Computed values

crystal	space group	case	method	remark	result
the product complex of the gas-phase ligand exchange TiHCl3 + AlH3 → TiH2Cl2 + AlH2Cl	-	singlet	PBE0-D3(BJ)//ωB97X-D3(BJ)	not checked against measurements	enthalpy minus the summed enthalpies of the isolated reactants, all at 298 K -122.0 kJ mol⁻¹
wurtzite gallium nitride	-	(Sn(Ga)–Li(Ga)) defect complex, charge 0, spin 1/2, about C1 symmetry, nucleus: Ga with 4 N at 1.92 to 1.95 Å, 1.94 Å from the atom with the most spin	DD-PBE0 on HSE06 geometries	-	⁶⁹Ga quadrupole coupling constant 13.3 MHz; spin-up minus spin-down electron count in the atom's Voronoi cell -0.005 electrons
quartz (silica)	#154	(K(i)–Ge(Si)) defect complex, charge 0, spin 1/2, about C1 symmetry, nucleus: O with 1 Si at 1.59 Å and 1 Ge at 1.84 Å, 1.84 Å from the atom with the most spin	HSE06 hybrid DFT	this charge is never the stable one	atomic p spin population ρp (PAW sphere) 0.133 electrons
YAl3N4	Cm	Nb on Y's site, an ordered alloy	HSE06 hybrid DFT	-	highest thermodynamically stable charge state 2 e; lowest value of q among the stable charge states 0.00 e
α-Ga2O3	R-3c	interstitial Al, charge +3, no free-carrier scattering, averaged over directions	HSE06 (partly with r2SCAN force constants) + T-matrix and Boltzmann transport	the same calculation in r2SCAN missed its lab check on dopants that give free carriers; the defect's scattering is probably a little low	concentration of defects at which the phonon thermal conductivity at room temperature falls by 10% 2.6e+19 cm^-3; concentration of defects at which the phonon thermal conductivity at room temperature falls by 50% 4.7e+20 cm^-3
Mo (molybdenum)	#229	randomly distributed substitutional Re on Mo sites, 25.0 per 100 lattice sites, atoms at rest, averaged over directions	PBEsol + Kubo-Greenwood	spin-orbit coupling, which is left out, would probably raise it	ρ0 5.3 uOhm cm; ratio of residual resistivity ρ0 to defect content 0.21 μΩ cm per % of sites
wurtzite aluminum nitride	#186	Ta(Al) center, charge -1, spin 3/2, about Cs symmetry, nucleus: N with 4 Al at 1.85 to 1.91 Å, 3.53 Å from the atom with the most spin	r2SCAN on HSE06 geometries	sensitive to the k-mesh	¹⁴N quadrupole coupling constant e²qQ/h -0.26 MHz; spin-up minus spin-down electron count in the atom's Voronoi cell 0.079 electrons
interstitial oxygen near the interface between amorphous Al2O3 and the underlying amorphous SiO2	-	0.7 Å into the amorphous SiO2 from interface 2, bonded to 1 Al + 1 Si at charge +1, bonded to 1 Al + 1 Si at charge -2	HSE06 hybrid DFT	one site in one model; the defect moves or rebonds away from this site; its depth differs with its charge	total spin magnetisation in charge state -1 1 Bohr magnetons; closest-neighbor bond length of the O atom, to Si, charge state -1 1.614 Å; Q(O) from IAO analysis, charge state -1 -0.76 e; Hirshfeld spin moment of the O atom carrying the most spin, charge state -1 0.53 Bohr magnetons
IrO2 (iridium oxide)	#136	In diffusing interstitially	r2SCAN meta-GGA	a structure wasn't relaxed in its final electronic state	Bader charge on In in the most stable configuration 1.85 e; magnetic moment of In in the lowest-energy state 0 Bohr magnetons; ground-state relaxation volume 16.7 Å3; closest In-O contact in the lowest-energy structure 2.05 Å; closest In-Ir contact in the lowest-energy structure 2.49 Å
amorphous HfO2 with 6.7 OH groups/nm²	-	C atom (bonded to N and 2 C; one of 2 alike) of intact adsorbed benzotriazole, coverage 0.84 per nm²	HSE06 ΔSCF on r2SCAN+rVV10 geometries	not checked against measurements; one small patch, and a learned potential made the glass	core-level C 1s binding-energy shift (relative to C bonded to N and 2 C in gaseous benzotriazole, a mean over 2 such atoms) -0.83 eV
amorphous In-Zn mixed oxide with a molar In-to-Zn ratio of 2:1	-	In atom (bonded to 5 O at 2.04 to 2.24 Å), defect-free, quenched sample 4	r2SCAN meta-GGA	such values missed their lab check, which had only other elements; a learned potential made the glass; the sign means little, as η is near 1	¹¹⁵In quadrupole coupling C_Q (eQV_zz/h) -235 MHz; ηQ 0.96
IrF6 adsorbed on O-precovered Ir(211) with 7.3 O atoms per nm²	-	1.09 nm² cell	optB88-vdW//rev-vdW-DF2	the same calculation in rev-vdW-DF2 missed its lab check on clean surfaces; the layer rearranges into a higher form than its reference, and a lower one may exist; an adsorbed state may be short-lived; it binds differently on the clean surface	coverage-induced change in adsorption energy from the clean surface (positive if weaker) 1.32 eV
HfSiO4	I41/amd	Ce on Hf's site	r2SCAN meta-GGA	-	unpaired electron count at charge 0 0.0; unpaired electron count at charge -1 1; μ_Ce in the PAW sphere at defect charge state q = -1 0.95 Bohr magnetons
clean Ru(0001) surface after addition of 4.0 O/nm²	-	recoil ejection of Ru from the surface, kick along the outward normal to the Ru atom, which has 9 Ru-Ru and 1 Ru-O bonds to the surface and lies 1.13 Å below the highest atom, 0.76 nm² cell at 0 K, one trajectory after a recoil of 9.804 eV	r2SCAN molecular dynamics	-	potential energy gained by the system at time 13.74 fs 1.38 eV; potential energy gained by the system at time 25.51 fs 2.28 eV; potential energy gained by the system at time 40.89 fs 3.79 eV; potential energy gained by the system at time 58.16 fs 5.27 eV; potential energy gained by the system at time 76.16 fs 6.47 eV; potential energy gained by the system at time 97.16 fs 7.34 eV
Si(100)-(2×1), with one F on each dimer atom	-	Al atom (bonded to O and 2 C, and to F of the surface) of intact adsorbed AlMe2(OiPr), coverage 0.85 per nm²	r2SCAN ΔSCF on r2SCAN+rVV10 geometries	its lab check passed, but had no case like this; its calibration, in a metal, may not carry over; at best metastable, as a reacted form is lower	Al 2p3/2 binding energy (referenced to the vacuum level of the adsorbate-free surface, calibrated to one measured line) 80.33 eV
clean Al(111) surface	-	N atom (bonded to 2 C and Si, and to Al of the surface) of intact adsorbed SiMe2(NMe2)2, coverage 0.91 per nm²	r2SCAN ΔSCF on r2SCAN+rVV10 geometries	not checked against measurements	initial-state part of the N 1s shift (relative to N bonded to 2 C and Si in gaseous SiMe2(NMe2)2, after adding the adsorbate-free surface's work function) 2.77 eV
a (111) superlattice of perovskite BaTiO3 and BaSnO3	-	2 and 2 cation planes in turn, stress-free, space group R-3m, pseudocubic axes a ≤ b ≤ c	PBEsol on r2SCAN+rVV10 geometries	not checked against measurements; its symmetry isn't settled	average barium Born charge along a 2.78 e; average Born dynamical charge of Ba along b 2.78 e; mean cc component of the Born effective charge tensor of Ba 2.78 e; average titanium Born charge along a 6.54 e; average Born dynamical charge of Ti along b 6.54 e; mean cc component of the Born effective charge tensor of Ti 6.54 e
clean Cu2O(111)	-	reacted HF (split into F (on Cu) and H (on O)), coverage 0.81 per nm²	r2SCAN on r2SCAN+rVV10 geometries	another termination may be more stable; the surface is metastable, as it has a lower form; includes a rearrangement of the slab; other products may be lower	change in vacuum level on adsorption (after minus before) 0.04 eV
MoSi2	P6222	C40 structure, in tension along [2-1-10], other stresses relaxed	RPBE	not checked against measurements; treated as a metal, though r2SCAN gives it a small gap	critical engineering strain εc at peak tensile stress 17.5 %
the aqueous cleavage of the Si-H bond of Si(SiH3)3-H (a cluster model of silicon) by OH⁻	-	4 further explicit waters, etchant at 1 mol/L, associative path	ωB97M-V/C-PCM//B3LYP-D4	this method missed its lab check	Gibbs energy of activation at 25 °C taken as the largest increase from the reactants or any preceding minimum 78.0 kJ mol⁻¹; log10 of the Eyring rate constant per bond (s⁻¹) at 25 °C and 1 M etchant -0.9
HfBr4_ad + H_ad → HfBr3_ad + HBr_ad on HfSi(210) (Si-terminated, b < c < a)	-	-	harmonic transition-state theory on optB88-vdW//rev-vdW-DF2	the same calculation in rev-vdW-DF2 missed its lab check on barriers; the saddle is only one stage's, and another may be higher; DFT didn't follow the whole path	log10 k_fwd (s⁻¹ per site, unit coverages) at 200 °C -7.8; log10 k_fwd (s⁻¹ per site, unit coverages) at 300 °C -4.1; log10 k_fwd (s⁻¹ per site, unit coverages) at 400 °C -1.4; log10 of the reverse rate coefficient in s⁻¹ per surface site at 300 °C, for unit coverages of the reacting species 7.5
the second intermediate in the aqueous cleavage of the Si-N bond of SiF3-NHSiH3 (a cluster model of silicon nitride) by F⁻	-	2 further explicit waters, etchant at 1 mol/L, associative path; at this point: adduct	ωB97M-V/SMD//B3LYP-D4	-	Si-N WBO (bond to leaving group) 0.61; intrinsic atomic orbital partial charge on the central silicon atom 1.95 e; IAO atomic charge on the departing N atom -1.17 e; bond order (Wiberg) of the new Si–O linkage 0.32
monoclinic zirconium dioxide	-	(Ta(Zr)–La(Zr)) defect complex, charge -1, spin 1/2, about C1 symmetry, nucleus: Zr with 7 O at 2.02 to 2.29 Å, 3.96 Å from the atom with the most spin	DD-PBE0 on HSE06 geometries	-	spin-up minus spin-down electron count in the atom's Voronoi cell 0.026 electrons
Rh substituted for one N atom 4.3 Å below the TiN(100) surface	-	-	BEEF-vdW on rescaled rev-vdW-DF2 geometries	the same calculation in rev-vdW-DF2 missed its lab check on pure metals	E_sub(Rh_N), references solid Rh and gaseous NH3 − 3/2 H2 5.88 eV